Simulation summary

DFT-r2SCAN predicts that Sr2YTaO6 in I4/m has an energy separation between the two highest valence bands of 0.00 eV. r²SCAN+rVV10 shifted to the HSE06 gap gives rhombohedral BiSm3Na4Se8 in R-3m a long-wavelength refractive index of 2.54, an electronic dielectric constant of 6.46, a n at 589 nm of 2.76, a birefringence in the long-wavelength limit of 0.164, a double refraction for 589 nm light of 0.231 and a V_d of 8.7.